HISS run on V4N3(100) surface (I4/mmm), 4.0 Å thick (remark: doubtful: it includes the strain energy of another functional's geometry) finished: surface formation energy = 1.32 J m⁻²